Calculated properties

crystal; case; method; remark; result
antipolar orthorhombic (Pbca) Hf0.75Zr0.25O2 with Ba on 6.25% of the cation sites and compensating vacancies on 3.12% of the O sites; stress-free, one quasi-random Hf23Zr7Ba2O62 cell; r2SCAN+rVV10; -; "effective coordination number of O 3.2; average length of bonds to O 2.129 angstrom"
monoclinic (P21/c) Hf0.5Zr0.5O2 with Ga on 12.5% of the cation sites and compensating vacancies on 3.12% of the O sites; clamped to the polar phase's (111) plane at -2% biaxial strain, in its own lowest orientation, one quasi-random Hf14Zr14Ga4O62 cell; r2SCAN+rVV10; the monoclinic phase is strongly distorted; effective coordination number of O 3.2
antipolar orthorhombic (Pbca) ZrO2 with Mg on 3.12% of the cation sites and Nb on 6.25% of the cation sites; stress-free, one quasi-random Zr29Nb2MgO64 cell; r2SCAN+rVV10; -; "effective coordination number of O 3.4; average length of bonds to O 2.138 angstrom"
antipolar orthorhombic (Pbca) Hf0.5Zr0.5O2 with Er on 6.25% of the cation sites and compensating vacancies on 1.56% of the O sites; clamped to the polar phase's (001) plane at +2% biaxial strain, in its own lowest orientation, one quasi-random Hf15Zr15Er2O63 cell; r2SCAN+rVV10; -; "effective coordination number of O 3.4; average length of bonds to O 2.154 angstrom"
Y/Mo-codoped HfO2 in the antipolar Pbca phase, 12.5 cation% Y and 6.25 cation% Mo; relaxed lattice parameters and positions (zero stress), one Hf26Y4Mo2O64 SQS, no configurational averaging; r2SCAN+rVV10; -; "effective coordination number of O 3.3; average length of bonds to O 2.121 angstrom"
tetragonal (P42/nmc) HfO2 with Mg on 6.25% of the cation sites and W on 6.25% of the cation sites; stress-free, one quasi-random Hf28Mg2W2O64 cell; r2SCAN+rVV10; the tetragonal cell is distorted, and is tetragonal only on average; "effective coordination number of O 3.1; average length of bonds to O 2.094 angstrom"
monoclinic ZrO2 (P21/c) alloyed with Sr and Nb at 3.12% and 6.25% of the metal sites, respectively; relaxed lattice parameters and positions (zero stress), one Zr29Nb2SrO64 SQS, no configurational averaging; r2SCAN+rVV10; -; "effective coordination number of O 3.4; average length of bonds to O 2.137 angstrom"
Sr:Hf0.5Zr0.5O2 in the antipolar Pbca phase, 6.25 cation% Sr, with compensating V_O on 3.12% of O sites; on a (001) polar-phase template at +2% epitaxial strain, in its own energetically favored orientation, one Hf15Zr15Sr2O62 quasirandom configuration; r2SCAN+rVV10; -; "effective coordination number of O 3.3; average length of bonds to O 2.144 angstrom"
tetragonal (P42/nmc) Hf0.25Zr0.75O2 with La on 6.25% of the cation sites and compensating vacancies on 1.56% of the O sites; stress-free, one quasi-random Zr23Hf7La2O63 cell; r2SCAN+rVV10; -; "effective coordination number of O 3.3; average length of bonds to O 2.155 angstrom"